Computed values

crystal, system, method, As 4p AO contribution to the ionized MO (vertical ionization) [%], O 2p AO contribution to the ionized MO (vertical ionization) [%], As 4s AO contribution to the ionized MO (vertical ionization) [%], H 1s AO contribution to the ionized MO (vertical ionization) [%], root-mean-square orbital radius r_rms of the electron removed by vertical ionization [angstrom]
gaseous AsH(OiPr)2, name: diisopropoxyarsine, ωB97M-V//ωB97X-D3(BJ), 36, 34, 12, 10, 1.8